HfS2Se4Sn2 (space group C2/m), 2D form, 1 monolayer / r²SCAN+D3(BJ) / cleavage energy: 0.29 J/m2
NiSe2, neutral Se-on-Ni antisite defect in a sheet, 36-atom simulation cell, Se-rich chemical potentials / HSE06 / defect formation energy: 1.14 eV
Mg2Rh2Sr (space group I4/mmm), Mg-site Pb, 1/10 substitution / r2SCAN / substitution energy: -0.51 eV
FePt2Zn (space group P4/mmm), Fe-site Mn, 1/8 substitution / PBEsol / substitution energy: -0.10 eV
N7Sc6Y (space group Immm), N-site O (site 4 of 4), 1/14 substitution / HSE06 / theoretical widest gap near the Fermi level: 0.996 eV / theoretical gap between filled and empty levels: 0.000 eV
N2NiS2 (space group C2/m) / LDA (remark: doubtful: it relaxed to a cell whose proportions differ from the given one's by over 8%) / energy of formation: -0.33 eV/atom
β-BiCsS2, neutral vacancy on the S sublattice (6-fold site), vs. pure elements, 32 atoms/cell / HSE06 (remark: doubtful: it includes the strain energy of another functional's geometry) / defect formation energy: 1.66 eV
Ba2Bi3Pd4Sb (space group C222), Pd-site Cd (site 2 of 3), 1/12 substitution / AM05 / density of states within about 0.4 eV of the Fermi level: 0.468 states/eV per atom
MoTa3 (space group P2_1/m), (1 0 0)-oriented surface, 10.6-Å-thick slab / PBEsol / work function: 4.04 eV
Ge3PdSr (space group I4mm), neutral Xe interstitial defect, 25 atoms/cell / PBEsol / density of states within about 0.4 eV of the Fermi level: 0.308 states/eV per atom
Na2Li2HfO4 (space group C2/m) / PBEsol / volume: 11.9 Å³/atom
monoclinic C5V6 (space group C2/m), neutral vacancy on the vanadium sublattice (site 2 of 2), 33 atoms/cell / HSE06 / density of states within about 0.4 eV of the Fermi level: 0.316 states/eV per atom